First-principles data

r²SCAN+rVV10 predicts that ZrMo2O8 (zirconium molybdenum oxide) in P-3m1 has a layer thickness between outermost nuclei of 6.92 Å, a layer strain when freed of -0.5 %, a layer spacing in the crystal of 5.53 Å and a shortest contact between layers of 3.11 Å. r²SCAN+U+rVV10 gives Cr3TeBr7 in P3m1 a layer thickness between outermost nuclei of 3.20 Å, a layer strain when freed of 0.0 %, a layer spacing in the crystal of 6.20 Å and a shortest contact between layers of 3.81 Å. r²SCAN+rVV10 gives LaHCl2 in R3m a layer thickness between outermost nuclei of 3.56 Å, a layer strain when freed of 0.0 %, a layer spacing in the crystal of 6.41 Å and a shortest contact between layers of 3.69 Å. r²SCAN+rVV10 predicts that NaPdBr4 in P21/c has a layer thickness between outermost nuclei of 2.96 Å, a layer spacing in the crystal of 5.84 Å and a shortest contact between layers of 3.57 Å. r²SCAN+rVV10 gives Ba2RuRhGe2 in P-4m2 a layer thickness between outermost nuclei of 5.28 Å, a layer strain when freed of -0.8 %, a layer spacing in the crystal of 8.37 Å and a shortest contact between layers of 4.44 Å. r²SCAN+rVV10 gives PtAsSe4 in C2/m a layer thickness between outermost nuclei of 2.98 Å, a layer spacing in the crystal of 5.77 Å and a shortest contact between layers of 3.47 Å. r²SCAN+rVV10 predicts that ordered NbTe0.5S1.5 in Pm has a layer thickness between outermost nuclei of 3.54 Å, a layer strain when freed of 0.0 %, a layer spacing in the crystal of 6.49 Å and a shortest contact between layers of 3.60 Å. r²SCAN+rVV10 gives CaTc2O8 (calcium technetium oxide) in P-3m1 a layer thickness between outermost nuclei of 7.06 Å, a layer strain when freed of -2.0 %, a layer spacing in the crystal of 4.94 Å and a shortest contact between layers of 3.16 Å.